{"formula": "IGZO", "sg": "P2/m", "case": "complex formed by a tin atom occupying an indium lattice site and a vacancy on the indium sublattice, Ga and Zn ordered in rows, charge -1, spin 1/2, on the In site with 6 O at a mean 2.19 Å and the In site with 6 O at a mean 2.19 Å, about C1 symmetry, nucleus: In with 6 O at 2.14 to 2.22 Å, 5.07 Å from the atom with the most spin", "xc": "PBEsol on HSE06 geometries", "remark": "the sign means little, as η is near 1", "NQCC of ¹¹⁵In [MHz]": 150}
{"formula": "bixbyite indium oxide", "case": "sulfur atom occupying an oxygen lattice site, charge +1, spin 1/2, about C1 symmetry, nucleus: In with 6 O at 2.16 to 2.23 Å, 3.5 Å from the atom with the most spin", "xc": "r2SCAN on HSE06 geometries", "remark": "this charge is never the stable one", "NQCC of ¹¹⁵In [MHz]": 156, "integrated spin magnetization in the atom's Voronoi volume [electrons]": -0.004}